harmonic transition-state theory on r2SCAN+rVV10//rev-vdW-DF2 predicts that the reaction H2O* + O* → 2 OH* on Ru(10-15) precovered with 8.9 O per nm² (1.35 nm² cell) (remark: the same calculation in rev-vdW-DF2 missed its lab check on clean surfaces' barriers; the layer rearranges into a higher form than its reference, and a lower one may exist; the search may have missed a lower arrangement of the layer) has a log₁₀(k1/s⁻¹), forward step, per site with θ = 1 for each adsorbed reactant, T = 200 °C of 11.1, a log₁₀(k1/s⁻¹), forward step, per site with θ = 1 for each adsorbed reactant, T = 300 °C of 11.4, a log₁₀(k1/s⁻¹), forward step, per site with θ = 1 for each adsorbed reactant, T = 400 °C of 11.6 and a log10 of the site-normalized backward rate constant in s⁻¹ at unit coverages, 300 °C of 9.1.
harmonic transition-state theory on rev-vdW-DF2 predicts that the reaction HCOOH* → CHOH* + O* on Mo(110) precovered with 1.1 PhMe per nm² (1.75 nm² cell) (remark: this method missed its lab check on clean surfaces' barriers) has a 200 °C forward rate constant, log10(k/s⁻¹) of 8.3, a 300 °C forward rate constant, log10(k/s⁻¹) of 9.2, a 400 °C forward rate constant, log10(k/s⁻¹) of 9.8 and a log10 of the site-normalized backward rate constant in s⁻¹ at unit coverages, 300 °C of -1.8.
harmonic transition-state theory on optB88-vdW//rev-vdW-DF2 gives the reaction N2H4* → 2 NH2* on Rh(211) precovered with 1.7 hfac per nm² (1.78 nm² cell, hfac: hexafluoroacetylacetonate) (remark: the same calculation in rev-vdW-DF2 missed its lab check on clean surfaces' barriers; the layer rearranges into a higher form than its reference, and a lower one may exist; the layer has a lower arrangement that the search missed; the search may have missed a lower arrangement of the layer) a 200 °C forward rate constant, log10(k/s⁻¹) of 9.4, a 300 °C forward rate constant, log10(k/s⁻¹) of 10.2 and a 400 °C forward rate constant, log10(k/s⁻¹) of 10.8.
harmonic transition-state theory on RPBE//rev-vdW-DF2 gives dissociation of adsorbed Cu(hfac)(cod) into adsorbed Cu(cyclo[CH2CH2CHCHCH2CHCHCH])(hfac) and adsorbed H on Al-terminated θ-CuAl2(001) carrying 3.8 preadsorbed C2H5 per nm² (1.83 nm² cell, cod: 1,5-cyclooctadiene, hfac: hexafluoroacetylacetonate) (remark: the layer rearranges into a higher form than its reference, and a lower one may exist; an adsorbed state may be short-lived; it may split as it lands; the surface itself rearranges; may be too fast, as any rise to the separated fragments isn't counted; the reactant is unbound in this method, so this means little) a 200 °C forward rate constant, log10(k/s⁻¹) of 0.0, a 300 °C forward rate constant, log10(k/s⁻¹) of 2.3 and a 400 °C forward rate constant, log10(k/s⁻¹) of 4.0.
harmonic transition-state theory on rev-vdW-DF2 gives the reaction Ta((CH3)3CN)(HN(CH3)2)(N(CH3)2)2(NH)* → Ta((CH3)3CN)(N(CH3)2)2(NH)* + HN(CH3)2* on N-terminated ε-TaN(10-11) (remark: this method missed its lab check on barriers; only an estimate, as no saddle converged) a 200 °C forward rate constant, log10(k/s⁻¹) of 7.0, a 300 °C forward rate constant, log10(k/s⁻¹) of 8.1, a 400 °C forward rate constant, log10(k/s⁻¹) of 8.8 and a log10 of the site-normalized backward rate constant in s⁻¹ at unit coverages, 300 °C of -8.7.
harmonic transition-state theory on optB88-vdW//rev-vdW-DF2 predicts that the reaction Ir(EtCp)(chd)* → Ir(cyclo[CH2CHCHCHCHCH])(EtCp)* + H* on Ir(111) precovered with 1.2 (EtCp) per nm² (1.61 nm² cell, chd: 1,3-cyclohexadiene) (remark: the same calculation in rev-vdW-DF2 missed its lab check on clean surfaces' barriers; may be too fast, as any rise to the separated fragments isn't counted) has a 200 °C forward rate constant, log10(k/s⁻¹) of 6.8, a 300 °C forward rate constant, log10(k/s⁻¹) of 8.0 and a 400 °C forward rate constant, log10(k/s⁻¹) of 8.9.
harmonic transition-state theory on RPBE//rev-vdW-DF2 predicts that Si2H6* → SiH3SiH2* + H* on the Si-terminated tetragonal MoSi2(112) surface with 2.4 (CH3)3CN/nm² preadsorbed (1.65 nm² cell) (remark: the reactant is unbound in this method, so this means little) has a 200 °C forward rate constant, log10(k/s⁻¹) of -1.9, a 300 °C forward rate constant, log10(k/s⁻¹) of 0.4 and a 400 °C forward rate constant, log10(k/s⁻¹) of 2.0.
harmonic transition-state theory on RPBE//rev-vdW-DF2 gives the reaction Hf(NH2)(HI)I3* → Hf(NH2)I3* + HI* on Hf/N-terminated HfN(100) (remark: freeing the products takes more than this barrier; only an estimate, as no saddle converged; a reactant or product has no intact minimum) a 200 °C forward rate constant, log10(k/s⁻¹) of 12.8, a 300 °C forward rate constant, log10(k/s⁻¹) of 12.7 and a 400 °C forward rate constant, log10(k/s⁻¹) of 12.7.
harmonic transition-state theory on rev-vdW-DF2 gives AlH(CH3)Cl(ads) → Al(CH3)Cl(ads) + H(ads) on RuAl(110) with mixed Al/Ru termination (remark: this method missed its lab check on barriers) a 200 °C forward rate constant, log10(k/s⁻¹) of 12.9, a 300 °C forward rate constant, log10(k/s⁻¹) of 13.0, a 400 °C forward rate constant, log10(k/s⁻¹) of 13.1, a log10 of the site-normalized backward rate constant in s⁻¹ at unit coverages, 300 °C of 13.1 and a log10 of the reactive sticking probability at 300 °C of 0.0.
harmonic transition-state theory on RPBE//rev-vdW-DF2 gives Co(CO)3(NO)* → Co(CO)2(NO)* + CO* on CoSi2(111) with Si termination and a N(CH3)2 precoverage of 2.7 per nm² (1.12 nm² cell) (remark: DFT didn't follow the whole path; may be too fast, as any rise to the separated fragments isn't counted; the reactant is unbound in this method, so this means little) a 200 °C forward rate constant, log10(k/s⁻¹) of -4.5, a 300 °C forward rate constant, log10(k/s⁻¹) of -1.9 and a 400 °C forward rate constant, log10(k/s⁻¹) of 0.0.
harmonic transition-state theory on r2SCAN+rVV10//rev-vdW-DF2 predicts that the reaction AlH2(acac)* → AlH(acac)* + H* on Al-terminated NiAl(100) (acac: acetylacetonate) (remark: the same calculation in rev-vdW-DF2 missed its lab check on barriers; a bond is so stretched that an adsorbate may be little more than its pieces) has a 200 °C forward rate constant, log10(k/s⁻¹) of 9.4, a 300 °C forward rate constant, log10(k/s⁻¹) of 10.1 and a 400 °C forward rate constant, log10(k/s⁻¹) of 10.5.